{"formula": "trigonal YPt₂B (yttrium platinum boride)", "sg": "P3₂12", "xc": "HSE06", "calculated ε(lowest unoccupied) − ε(highest occupied) [eV]": 0.000}
{"formula": "monoclinic Ba₄SrMg₃Si₄ (barium strontium magnesium silicide)", "sg": "Pm", "xc": "r2SCAN", "incompressibility [GPa]": 30}